{"compound": "Si0.5Ge0.5(100)-(2×1), with one H on each dimer atom", "system": "reaction Si-H* + ZrCl4 → Si-ZrCl3* + HCl (ligand exchange on a hydrogen-ended surface), 1.22 nm² cell", "method": "r2SCAN+rVV10", "remark": "not checked against measurements; one random arrangement of the alloy", "activation energy from the adsorbed state [eV]": 1.62, "ΔE‡ measured from the infinitely separated reactants [eV]": 1.12, "activation energy of the reverse reaction starting from the adsorbed products [eV]": 0.19, "overall energy barrier including desorption (largest rise from any state to a later one) [eV]": 1.86}
{"compound": "gaseous SiH3(NiPr2)", "system": "name: (diisopropylamino)silane (DIPAS)", "method": "binary-encounter-Bethe (BEB) theory on Hartree-Fock orbitals with an ωB97M-V threshold", "remark": "not checked against measurements", "total electron-impact ionization cross section at the peak [Å²]": 21.9, "incident electron energy at maximum ionization cross section [eV]": 74}
{"compound": "methylated amorphous SiO2 (a model of SiOCH), with 2.8 Si-CH3 and 1.4 OH per nm², carrying the product of O-H* + RuCp2 → O-Ru(C5H5)* + CpH", "system": "reaction Ru(C5H5)* + H2 → RuH(C5H5)* + H* (with that H on an atom that held the fragment), supercell area 1.45 nm², p_gas = 10 Pa", "method": "transition-state theory on rev-vdW-DF2//r2SCAN+rVV10", "remark": "not checked against measurements; one patch of a glass that a learned potential made; the slab may have a lower form", "log10 k_fwd (k_fwd in s⁻¹, adsorbed reactant) at 250 °C": 4.4}
{"compound": "otherwise clean Ge(001)-2×1, strained by −1.5% in its plane", "system": "reaction SiH2* → SiH* + H* (decomposition of an adsorbed fragment; the group's H moves to a surface Ge atom that is two bonds from its site) bridging the two atoms of one dimer (Ge and Ge), 2.48 nm² cell", "method": "r2SCAN+rVV10", "zero-point energy difference between transition state and initial state [eV]": -0.11, "difference in zero-point energy between products and reactants (products minus reactants) [eV]": -0.02}
{"compound": "amorphous In-Ga-Zn oxide (In:Ga:Zn = 1:1:2)", "system": "O atom (bonded to 1 In, 1 Ga and 2 Zn; 2.39 Å from the defect) at an O vacancy holding one H (charge -1; as H on metal; the missing O was bonded to 1 In, 1 Ga and 2 Zn; nearest metals In at 1.7 Å, In at 2.1 Å, Zn at 2.2 Å, Ga at 2.7 Å and Zn at 3.2 Å)", "method": "HSE06 on r2SCAN geometries", "remark": "such values missed their lab check; a learned potential made the glass; metals trap two of the electrons, and in HSE06 such forms are almost never as stable as charge +1; includes a lasting rearrangement of the glass", "¹⁷O quadrupole coupling C_Q (eQV_zz/h) [MHz]": 3.33}
{"compound": "Ce-substituted Pca2₁ HfO2, 6.25% of cation sites", "system": "epitaxially strained to the (111) plane of the polar phase at +3% biaxial strain, in its own lowest-energy orientation, single Hf30Ce2O64 SQS", "method": "HSE06 on r2SCAN+rVV10 geometries", "remark": "not checked against measurements", "computed bandgap energy (counting any defect levels) [eV]": 3.89}
{"compound": "loss of one Cl atom from adsorbed SiCl2 to the surface, forming SiCl* and Cl*, on Si-terminated NiSi2(111)", "method": "r2SCAN+rVV10//rev-vdW-DF2", "remark": "the same calculation in rev-vdW-DF2 missed its lab check", "forward activation barrier from the adsorbed reactant [eV]": 0.22, "transition-state energy relative to the gas-phase reactant [eV]": -1.81}
{"compound": "the gas-phase dissociative ionization e⁻ + IrI(CO) → IrI⁺ + CO + 2 e⁻", "method": "PBE0-D3(BJ)//ωB97X-D3(BJ)", "remark": "not checked against measurements; a ground state's spin is unsure", "thermochemical onset at 0 K [eV]": 11.17}
{"compound": "electron-attachment-induced cleavage of vapor-phase WHF4 into neutral WF4 and the atomic hydrogen anion", "method": "B2GP-PLYP-D3(BJ)//ωB97X-D3(BJ)", "remark": "not checked against measurements", "thermochemical onset at 0 K [eV]": 1.75}
{"compound": "dissociation of MoO(NH2)Cl3* into MoOCl3* and NH2* on Mo/N-terminated β-Mo2N(001)", "method": "rev-vdW-DF2", "dTS(Mo-N), breaking bond [angstrom]": 2.88, "magnitude of the TS imaginary frequency with the slab atoms held fixed [1/cm]": 173, "q_ads(TS), net Bader charge [e]": -1.49, "zero-point energy correction to the forward activation energy [eV]": -0.05}
{"compound": "lanthanum iridium phosphide LaIrP", "space_group": "I4_1md", "system": "relaxed using the r2SCAN functional", "method": "r2SCAN meta-GGA", "average Fermi velocity [×10⁵ m/s]": 4.03}
{"compound": "gas-phase ion-pair formation e⁻ + TaCl2(NMe2) → TaCl2⁻ + NMe2⁺ + e⁻", "method": "r2SCAN-D4//ωB97X-D3(BJ)", "remark": "not checked against measurements; a ground state's spin is unsure; the ion is taken intact, though it has a lower isomer", "thermochemical onset at 0 K [eV]": 11.32}
{"compound": "the gas-phase reaction Pd(MeCp)(allyl) → Pd(MeCp) + allyl", "method": "ωB97M(2)//PBE0-D3(BJ)", "remark": "not checked against measurements", "bond dissociation enthalpy at 298 K [kJ/mol]": 327.5}
{"compound": "bare NiSi(010), in the setting Pnma, whose b is the shortest axis", "system": "Cl atom (bonded to Ta, and to Si of the surface) of intact adsorbed TaCl5, coverage 0.89 per nm²", "method": "r2SCAN ΔSCF on r2SCAN+rVV10 geometries", "remark": "its lab check passed, but had no case like this; the thin slab distorts; the surface is metastable, as it has a lower form; at best metastable, as a reacted form is lower", "binding energy Eb of the chlorine 2p3/2 level with respect to the Fermi energy after calibration to one experimental line [eV]": 199.41}
{"compound": "clean (110) surface of RuAl", "system": "C atom (in C4H12N2Si; bonded to 3 H and N; one of 4 alike) of reacted SiH2(NMe2)2 (split into C4H12N2Si (on Al and Ru) and 2 × H (on Ru)), adsorbed at a surface density of 1.00 × 10¹⁴ per cm²", "method": "RPBE ΔSCF on r2SCAN+rVV10 geometries", "remark": "its lab check passed, but had no case like this; other products may be lower; the hole is probably overscreened in this small cell; a charge-transfer final state, so the main line may lie higher", "binding energy Eb of the carbon 1s level with respect to the Fermi energy after calibration to one experimental line [eV]": 285.81}
{"compound": "H-doped perovskite SrTiO3 (2 interstitial H, 1 Sr-site vacancy in 8 formula units)", "system": "lowest in energy of the configurations tested, no applied stress, space group Pm", "method": "DFT (PBEsol)", "remark": "not checked against measurements", "minimum Γ-point optical phonon wavenumber (41-atom cell, without LO/TO splitting) [1/cm]": 59, "maximum zone-center optical frequency ω_max for the 41-atom cell excluding LO-TO splitting [1/cm]": 3613}
{"compound": "tetragonal (P42/nmc) ZrO2 with Y on 12.5% of the cation sites and F on 6.25% of the anion sites", "system": "stress-free, one quasi-random Zr28Y4O60F4 cell", "method": "DFT-LDA", "remark": "not checked against measurements", "shortest pseudocubic lattice parameter [angstrom]": 5.073, "intermediate pseudocubic lattice parameter [angstrom]": 5.077, "longest edge of the pseudocubic cell [angstrom]": 5.138}
{"compound": "gas-phase reaction CH3CH2SH + Si(OCH3)(OSiH3)3 → Si(OH)(OSiH3)3 + CH3CH2SCH3", "system": "second reactant: a molecular model of a methoxy group; surface modeled: silica", "method": "PBE0-D3(BJ)//ωB97X-D3(BJ)", "remark": "not checked against measurements", "heat of reaction ΔH at 298 K [kJ/mol]": -45.7}
{"compound": "free-standing (011) slab of polar orthorhombic (Pca21) ZrO2 with 8 cation layers", "system": "bulk P along [001], H2O surface density of 4 per 38 Å² on each of the two faces", "method": "r2SCAN on r2SCAN+rVV10 geometries", "remark": "not checked against measurements; includes the effect of the field from its faces' net charge", "surface excess energy per unit area relative to the parent crystal and gaseous H2O at 0 K, averaged over both sides [J/m2]": -0.339, "formation energy relative to monoclinic P21/c bulk and gas-phase H2O at 0 K [meV per cation]": -50.1}
{"compound": "the gas-phase reaction InMe2(NEtMe) → InHMe2 + MeN=CHMe", "method": "CCSD(T)//PBE0-D3(BJ)", "remark": "not checked against measurements", "heat of reaction at 298 K (ΔH, negative if exothermic) [kJ/mol]": 96.2}
{"compound": "a-InGaZnO4 cooled at a rate of 3 × 10¹² K/s", "system": "Ga atom (bonded to 5 O; 3.85 Å from the defect) at an O vacancy (charge 0; the missing O was bonded to 3 In; nearest metals In at 1.7 Å, In at 2.1 Å, In at 2.4 Å, Ga at 2.9 Å and Ga at 3.5 Å)", "method": "r2SCAN meta-GGA", "remark": "not checked against measurements; a learned potential made the glass; with the core hole its sign may differ", "Ga 1s binding energy shift without final-state effects, relative to the Ga average in the defect-free film [eV]": 0.17, "Ga 1s binding energy shift in the initial-state approximation, relative to the same atom without the defect [eV]": 0.11}
{"compound": "TiNi2Cu", "space_group": "Pmmn", "system": "with the a axis shorter than b", "method": "PBEsol + Boltzmann transport", "remark": "the same calculation in r2SCAN missed its lab check", "ρph along the a axis at 295 K [μΩ·cm]": 10.3, "ρb(295 K), phonon-limited [μΩ·cm]": 12.0, "electrical resistivity due to phonon scattering at 295 K, current along c [μΩ·cm]": 27.8, "ρph,avg at 295 K (average over directions) [μΩ·cm]": 13.8}
{"compound": "FeSi-type RuSi", "space_group": "P2_13", "system": "interstitial B, each chemical potential set to the energy per atom of the pure element", "method": "r2SCAN with HSE06 band edges", "remark": "an unsure finite-size correction; a lower state may be missing; not checked against measurements", "defect formation energy at mid-gap [eV]": 2.48, "most stable charge state with the Fermi level at midgap [e]": 3}
{"compound": "anatase TiO2", "space_group": "I41/amd", "system": "interstitial Pt, with the pure elements as reservoirs", "method": "rev-vdW-DF2 with HSE06 band edges", "remark": "a lower state may be missing; not checked against measurements", "defect formation energy at mid-gap [eV]": 1.18, "most stable charge state with the Fermi level at midgap [e]": 2}
{"compound": "ScAl7N8", "space_group": "Cm", "system": "interstitial W, an ordered alloy", "method": "r2SCAN with HSE06 band edges", "remark": "a lower state may be missing; spin-orbit coupling matters here, and is left out; less sure for a partly filled d or f shell; an unsure finite-size correction; the host's gap may be too narrow", "(2+/3+) triple donor level above the valence band [eV]": 2.20, "(2+/3+) triple donor level below the conduction band [eV]": 3.14}
{"compound": "gas-phase dissociation AsCl2(NHMe) → AsCl2 + NHMe", "method": "ωB97M-V//ωB97X-D3(BJ)", "remark": "not checked against measurements", "energy required to break the bond at T = 0 K [eV]": 2.77}
{"compound": "F at the W(001)/TiN(001) coincidence interface", "system": "A = 0.80 nm² per solute, coincidence lattice of 8:9 surface meshes, azimuthal rotation 45°, TiN strained by -0.2% and -0.2%", "method": "DFT (PBEsol)", "remark": "not checked against measurements; an idealized interface, with no sites tried inside the TiN", "energy change on moving the solute from a substitutional site in bulk W to the most stable segregation site [eV]": -4.89}
{"compound": "gaseous 1,5-cyclooctadiene (cod)", "system": "C atom (bonded to H and 2 C; one of 4 alike), free molecule", "method": "r2SCAN ΔSCF on r2SCAN+rVV10 geometries", "C 1s core ionization energy (vacuum-level reference, calibrated using one measured peak) [eV]": 289.93, "C 1s binding energy shift relative to C bonded to 4 H in gas-phase CH4 [eV]": -0.91, "initial-state C 1s chemical shift referenced to C bonded to 4 H atoms in the free CH4 molecule [eV]": 0.38, "final-state effect on the C 1s core-electron binding energy shift from C bonded to 4 H in gaseous CH4 [eV]": -1.29}
{"compound": "amorphous Ga-Zn-O with Ga:Zn = 5:1", "system": "Ga atom (neighbours O at 1.79, 1.84 and 1.90 Å; nearest metal Ga at 2.66 Å; 2.11 Å from the defect) with the most spin in its sphere at an O vacancy (charge +1; the missing O was bonded to 3 Ga; nearest metals Ga at 1.9 Å, Ga at 2.1 Å, Ga at 2.4 Å, Ga at 2.4 Å and Ga at 3.2 Å)", "method": "LAK on r2SCAN geometries", "remark": "not checked against measurements; a learned potential made the glass; the isotropic part lacks core polarization; this form is never the stable one in HSE06", "isotropic ⁶⁹Ga hyperfine interaction A_iso [MHz]": 1081, "principal ⁶⁹Ga hyperfine coupling constant of smallest magnitude [MHz]": 1011, "intermediate-magnitude principal component of the gallium-69 hyperfine interaction [MHz]": 1014, "⁶⁹Ga hyperfine coupling Azz (largest-magnitude principal value) [MHz]": 1219}
{"compound": "OH-terminated α-Al2O3(1-102) with terminal and bridging OH densities of 4.1 and 4.1 nm⁻², respectively", "system": "Si atom (in C3H9Si; bonded to 3 C, and to O of the surface) of the adsorbed product of the step O-H* + SiMe3(NMe2) → O-SiMe3* + HNMe2, adsorbed at a surface density of 0.82 × 10¹⁴ per cm²", "method": "HSE06 ΔSCF on r2SCAN+rVV10 geometries", "remark": "its lab check passed, but had no case like this; the product may have lower forms", "Si 2p3/2 binding energy (referenced to the vacuum level of the adsorbate-free surface, calibrated to one measured line) [eV]": 105.15}
{"compound": "HfO2 + 3.12 at.% Mg (cation basis), orthorhombic Pbca, antipolar, with 1.56% of O sites empty to balance the dopant charge", "system": "epitaxially strained to the (111) plane of the polar phase at -3% biaxial strain, in its own lowest-energy orientation, single Hf31MgO63 SQS", "method": "DFT (PBEsol)", "remark": "not checked against measurements", "computed bandgap energy (counting any defect levels) [eV]": 3.94}
{"compound": "BN", "space_group": "P63mc", "system": "extrinsic stacking fault on (0001)", "method": "r2SCAN meta-GGA", "remark": "not checked against measurements", "planar fault energy [mJ/m²]": -345, "unrelaxed fault energy [mJ/m²]": -320}